With ωB97M-V/SMD//B3LYP-D4, we obtain for the first intermediate in the aqueous cleavage of the Ga-P bond of Ga(OH)2(H2O)-PH2 (a cluster model of GaP) by H3PO4 (6 further explicit waters, etchant at 1 mol/L, a path on which the metal first binds the new group; at this point: with the bond whole and a new group other than water on the metal) a Ga–P(leaving group) Wiberg bond index of 0.97, an intrinsic atomic orbital (IAO) charge on the Ga center of 1.07 e and an intrinsic atomic orbital (IAO) charge of the departing phosphorus of -0.20 e.